Calculated properties

rhombohedral Y$_2$Hf$_2$Co$_3$ (R$\bar{3}$m); DFT-PBEsol; volume: 19.0 A^3/atom
cubic Rh$_3$GaC (Pm$\bar{3}$m); AM05; volume: 12.7 A^3/atom